DFT results

Within DFT-r2SCAN, tetragonal (P42/nmc) Hf0.5Zr0.5O2 with Y on 12.5% of the cation sites and compensating vacancies on 3.12% of the O sites (clamped to the polar phase's (111) plane at 0% biaxial strain, in its own lowest orientation, one quasi-random Hf14Zr14Y4O62 cell) (remark: not checked against measurements; the tetragonal cell is distorted, and is tetragonal only on average) is found to have a shortest edge of the pseudocubic cell of 5.136 Å, a middle edge of the pseudocubic cell of 5.142 Å and a longest edge of the pseudocubic cell of 5.170 Å. the P21/c monoclinic phase of HfO2 with La dopants on 12.5% of cation sites and Mo co-dopants on 6.25% (stress-free, Hf26La4Mo2O64 SQS supercell, one configuration) was studied in r2SCAN+rVV10 (remark: not checked against measurements; the monoclinic phase is strongly distorted), where its shortest edge of the pseudocubic cell equals 5.133 Å, its middle edge of the pseudocubic cell equals 5.191 Å and its longest edge of the pseudocubic cell equals 5.467 Å. Within r2SCAN+rVV10, La/Ta co-doped tetragonal HfO2 (P42/nmc) with 6.25% La and 6.25% Ta on the cation sites (stress-free, Hf28La2Ta2O64 SQS supercell, one configuration) (remark: not checked against measurements; the tetragonal cell is distorted, and is tetragonal only on average) is found to have a shortest edge of the pseudocubic cell of 5.100 Å, a middle edge of the pseudocubic cell of 5.108 Å and a longest edge of the pseudocubic cell of 5.193 Å. Within DFT-PBEsol, (Al, Y)-codoped HfO2 in the antipolar Pbca structure (6.25% and 6.25% cation substitution, respectively, with compensating vacancies at 3.12% of O sites) (stress-free, Hf28Al2Y2O62 SQS supercell, one configuration) (remark: not checked against measurements) is found to have a shortest edge of the pseudocubic cell of 5.011 Å, a middle edge of the pseudocubic cell of 5.049 Å and a longest edge of the pseudocubic cell of 5.197 Å. tetragonal (P42/nmc) HfO2:Gd with Gd at a cation-site fraction of 6.25% and compensating V_O at an O-site fraction of 1.56% (in-plane lattice fixed to the polar phase's (001) plane at -3% biaxial strain, most stable orientation of this phase, one Hf30Gd2O63 special quasirandom structure) was studied in r2SCAN+rVV10 (remark: not checked against measurements), where its shortest edge of the pseudocubic cell equals 4.885 Å, its middle edge of the pseudocubic cell equals 5.093 Å and its longest edge of the pseudocubic cell equals 5.214 Å. Within DFT (LDA), tetragonal (P42/nmc) HfO2:Bi with Bi at a cation-site fraction of 12.5% and compensating V_O at an O-site fraction of 3.12% (stress-free, Hf28Bi4O62 SQS supercell, one configuration) (remark: not checked against measurements; the tetragonal cell is distorted, and is tetragonal only on average) is found to have a shortest edge of the pseudocubic cell of 5.052 Å, a middle edge of the pseudocubic cell of 5.070 Å and a longest edge of the pseudocubic cell of 5.143 Å. polar orthorhombic (Pca21) Hf0.5Zr0.5O2 with Y on 6.25% of the cation sites and compensating vacancies on 1.56% of the O sites (clamped to the polar phase's (111) plane at -1% biaxial strain, in its own lowest orientation, one quasi-random Hf15Zr15Y2O63 cell) was studied in DFT-PBEsol (remark: not checked against measurements), where its shortest edge of the pseudocubic cell equals 5.043 Å, its middle edge of the pseudocubic cell equals 5.069 Å and its longest edge of the pseudocubic cell equals 5.225 Å. Within DFT-PBEsol, tetragonal (P42/nmc) HfO2 with Y on 3.12% of the cation sites, Gd on 3.12% of the cation sites and compensating vacancies on 1.56% of the O sites (stress-free, one quasi-random Hf30YGdO63 cell) (remark: not checked against measurements) is found to have a shortest edge of the pseudocubic cell of 5.065 Å, a middle edge of the pseudocubic cell of 5.074 Å and a longest edge of the pseudocubic cell of 5.146 Å. Within DFT-PBEsol, tetragonal (P42/nmc) Hf0.5Zr0.5O2:Lu with Lu at a cation-site fraction of 18.8% and compensating V_O at an O-site fraction of 4.69% (stress-free, Hf13Zr13Lu6O61 SQS supercell, one configuration) (remark: not checked against measurements; nearer to cubic than to tetragonal) is found to have a shortest edge of the pseudocubic cell of 5.097 Å, a middle edge of the pseudocubic cell of 5.107 Å and a longest edge of the pseudocubic cell of 5.110 Å. polar orthorhombic (Pca21) Hf0.5Zr0.5O2 with Ca on 3.12% of the cation sites and compensating vacancies on 1.56% of the O sites (clamped to the polar phase's (001) plane at -1% biaxial strain, in its own lowest orientation, one quasi-random Zr16Hf15CaO63 cell) was studied in DFT-PBEsol (remark: not checked against measurements), where its shortest edge of the pseudocubic cell equals 4.988 Å, its middle edge of the pseudocubic cell equals 5.111 Å and its longest edge of the pseudocubic cell equals 5.192 Å. Within DFT-PBEsol, Co-doped antipolar orthorhombic Pbca HfO2 with 9.38% Co on the cation sites and 4.69% charge-compensating O vacancies on the O sites (stress-free, Hf29Co3O61 SQS supercell, one configuration) (remark: not checked against measurements) is found to have a shortest edge of the pseudocubic cell of 5.002 Å, a middle edge of the pseudocubic cell of 5.064 Å and a longest edge of the pseudocubic cell of 5.170 Å. Within r2SCAN+rVV10, Pbca HfO2 with 6.25% Si cation-site substitution and 3.12% uncompensated O-site vacancies (stress-free, Hf30Si2O62 SQS supercell, one configuration) (remark: not checked against measurements) is found to have a shortest edge of the pseudocubic cell of 4.969 Å, a middle edge of the pseudocubic cell of 5.050 Å and a longest edge of the pseudocubic cell of 5.197 Å. Hf0.5Zr0.5O2 + 12.5 at.% Gd + 12.5 at.% Ta (cation basis), orthorhombic Pbca, antipolar (stress-free, Hf12Zr12Gd4Ta4O64 SQS supercell, one configuration) was studied in DFT-PBEsol (remark: not checked against measurements), where its shortest edge of the pseudocubic cell equals 5.035 Å, its middle edge of the pseudocubic cell equals 5.090 Å and its longest edge of the pseudocubic cell equals 5.248 Å. Ti:Hf0.5Zr0.5O2 in the antipolar Pbca phase, 3.12 cation% Ti (stress-free, Zr16Hf15TiO64 SQS supercell, one configuration) was studied in DFT-r2SCAN (remark: not checked against measurements), where its shortest edge of the pseudocubic cell equals 5.016 Å, its middle edge of the pseudocubic cell equals 5.073 Å and its longest edge of the pseudocubic cell equals 5.242 Å. monoclinic (P21/c) ZrO2 with Al on 6.25% of the cation sites and compensating vacancies on 1.56% of the O sites (clamped to the polar phase's (001) plane at +2% biaxial strain, in its own lowest orientation, one quasi-random Zr30Al2O63 cell) was studied in DFT-r2SCAN (remark: not checked against measurements), where its shortest edge of the pseudocubic cell equals 5.151 Å, its middle edge of the pseudocubic cell equals 5.155 Å and its longest edge of the pseudocubic cell equals 5.382 Å. tetragonal (P42/nmc) Hf0.25Zr0.75O2 with uncompensated vacancies on 3.12% of the O sites (stress-free, one quasi-random Zr24Hf8O62 cell) was studied in r2SCAN+rVV10 (remark: not checked against measurements), where its shortest edge of the pseudocubic cell equals 5.068 Å, its middle edge of the pseudocubic cell equals 5.068 Å and its longest edge of the pseudocubic cell equals 5.185 Å. Within DFT-r2SCAN, m-phase Hf0.5Zr0.5O2 (P21/c), Si dopant at 6.25% of cation sites, non-charge-compensated O vacancies at 3.12% of O sites (stress-free, Hf15Zr15Si2O62 SQS supercell, one configuration) (remark: not checked against measurements) is found to have a shortest edge of the pseudocubic cell of 5.124 Å, a middle edge of the pseudocubic cell of 5.126 Å and a longest edge of the pseudocubic cell of 5.349 Å. Within DFT-HSE06, the tetragonal P42/nmc phase of Hf0.5Zr0.5O2 with La (6.25% of cation sites) and Si (3.12% of cation sites), charge-balanced by vacancies on 1.56% of the O sublattice (stress-free, Zr15Hf14La2SiO63 SQS supercell, one configuration) (remark: not checked against measurements; the tetragonal cell is distorted, and is tetragonal only on average) is found to have a shortest edge of the pseudocubic cell of 5.113 Å, a middle edge of the pseudocubic cell of 5.114 Å and a longest edge of the pseudocubic cell of 5.191 Å. antipolar orthorhombic (Pbca) Hf0.5Zr0.5O2 with Si on 6.25% of the cation sites (clamped to the polar phase's (001) plane at -2% biaxial strain, in its own lowest orientation, one quasi-random Hf15Zr15Si2O64 cell) was studied in DFT (LDA) (remark: not checked against measurements), where its shortest edge of the pseudocubic cell equals 4.880 Å, its middle edge of the pseudocubic cell equals 5.051 Å and its longest edge of the pseudocubic cell equals 5.122 Å. Within DFT (LDA), Hf0.5Zr0.5O2 + 12.5 at.% Y + 12.5 at.% Nb (cation basis), orthorhombic Pbca, antipolar (stress-free, Hf12Zr12Y4Nb4O64 SQS supercell, one configuration) (remark: not checked against measurements) is found to have a shortest edge of the pseudocubic cell of 4.983 Å, a middle edge of the pseudocubic cell of 5.036 Å and a longest edge of the pseudocubic cell of 5.201 Å. Within DFT (LDA), tetragonal (P42/nmc) ZrO2 with Sb on 18.8% of the cation sites and compensating vacancies on 4.69% of the O sites (stress-free, one quasi-random Zr26Sb6O61 cell) (remark: not checked against measurements; the tetragonal cell is distorted, and is tetragonal only on average) is found to have a shortest edge of the pseudocubic cell of 5.086 Å, a middle edge of the pseudocubic cell of 5.093 Å and a longest edge of the pseudocubic cell of 5.169 Å. Within DFT-r2SCAN, centrosymmetric orthorhombic (Pbcn) HfO2 with Sn dopants on 6.25% of the metal sites (stress-free, Hf30Sn2O64 SQS supercell, one configuration) (remark: not checked against measurements) is found to have a shortest edge of the pseudocubic cell of 4.899 Å, a middle edge of the pseudocubic cell of 5.220 Å and a longest edge of the pseudocubic cell of 5.737 Å. Within DFT-PBEsol, tetragonal (P42/nmc) Hf0.5Zr0.5O2:Gd with Gd at a cation-site fraction of 12.5% and compensating V_O at an O-site fraction of 3.12% (in-plane lattice fixed to the polar phase's (001) plane at 0% biaxial strain, most stable orientation of this phase, one Hf14Zr14Gd4O62 special quasirandom structure) (remark: not checked against measurements; the tetragonal cell is distorted, and is tetragonal only on average) is found to have a shortest edge of the pseudocubic cell of 5.080 Å, a middle edge of the pseudocubic cell of 5.094 Å and a longest edge of the pseudocubic cell of 5.257 Å. Within DFT (LDA), tetragonal (P42/nmc) HfO2:Pr with Pr at a cation-site fraction of 6.25% and compensating V_O at an O-site fraction of 1.56% (stress-free, Hf30Pr2O63 SQS supercell, one configuration) (remark: not checked against measurements; the tetragonal cell is distorted, and is tetragonal only on average) is found to have a shortest edge of the pseudocubic cell of 5.052 Å, a middle edge of the pseudocubic cell of 5.053 Å and a longest edge of the pseudocubic cell of 5.118 Å. monoclinic (P21/c) ZrO2 with Al on 12.5% of the cation sites and compensating vacancies on 3.12% of the O sites (stress-free, one quasi-random Zr28Al4O62 cell) was studied in DFT-r2SCAN (remark: not checked against measurements), where its shortest edge of the pseudocubic cell equals 5.088 Å, its middle edge of the pseudocubic cell equals 5.190 Å and its longest edge of the pseudocubic cell equals 5.281 Å. Hf0.5Zr0.5O2 in space group Pca2₁ (No. 29) (in-plane lattice fixed to the polar phase's (111) plane at 0% biaxial strain, most stable orientation of this phase, one Hf16Zr16O64 special quasirandom structure) was studied in DFT (LDA) (remark: not checked against measurements), where its shortest edge of the pseudocubic cell equals 4.998 Å, its middle edge of the pseudocubic cell equals 5.014 Å and its longest edge of the pseudocubic cell equals 5.197 Å. Within DFT-r2SCAN, monoclinic (P21/c) HfO2 with Si on 6.25% of the cation sites and uncompensated vacancies on 1.56% of the O sites (stress-free, one quasi-random Hf30Si2O63 cell) (remark: not checked against measurements) is found to have a shortest edge of the pseudocubic cell of 5.102 Å, a middle edge of the pseudocubic cell of 5.113 Å and a longest edge of the pseudocubic cell of 5.335 Å. tetragonal (P42/nmc) ZrO2:Ga with Ga at a cation-site fraction of 6.25% and compensating V_O at an O-site fraction of 1.56% (stress-free, Zr30Ga2O63 SQS supercell, one configuration) was studied in DFT-PBEsol (remark: not checked against measurements), where its shortest edge of the pseudocubic cell equals 5.058 Å, its middle edge of the pseudocubic cell equals 5.061 Å and its longest edge of the pseudocubic cell equals 5.167 Å. tetragonal (P42/nmc) ZrO2:Y with Y at a cation-site fraction of 12.5% and compensating V_O at an O-site fraction of 3.12% (stress-free, Zr28Y4O62 SQS supercell, one configuration) was studied in r2SCAN+rVV10, where its shortest edge of the pseudocubic cell equals 5.124 Å, its middle edge of the pseudocubic cell equals 5.126 Å and its longest edge of the pseudocubic cell equals 5.156 Å. Within DFT (LDA), strontium-doped HfO2 in the polar Pca2_1 phase, Sr on 3.12% of cation sites with compensating V_O on 1.56% of O sites (in-plane lattice fixed to the polar phase's (001) plane at -3% biaxial strain, most stable orientation of this phase, one Hf31SrO63 special quasirandom structure) (remark: not checked against measurements) is found to have a shortest edge of the pseudocubic cell of 4.833 Å, a middle edge of the pseudocubic cell of 5.037 Å and a longest edge of the pseudocubic cell of 5.252 Å. Within DFT (LDA), P21/c ZrO2 doped with 12.5% Ge on cation sites, the dopants filling adjacent cation planes in turn perpendicular to the b axis of the polar phase (fully relaxed Zr28Ge4O64 supercell) (remark: not checked against measurements; the monoclinic phase is strongly distorted) is found to have a shortest edge of the pseudocubic cell of 5.044 Å, a middle edge of the pseudocubic cell of 5.084 Å and a longest edge of the pseudocubic cell of 5.298 Å. layer-ordered Si-doped m-HfO2 (P21/c, 12.5% of cations, consecutive cation planes filled in turn normal to the polar phase's a direction) (fully relaxed Hf28Si4O64 supercell) was studied in DFT-HSE06 (remark: not checked against measurements), where its shortest edge of the pseudocubic cell equals 5.074 Å, its middle edge of the pseudocubic cell equals 5.131 Å and its longest edge of the pseudocubic cell equals 5.295 Å.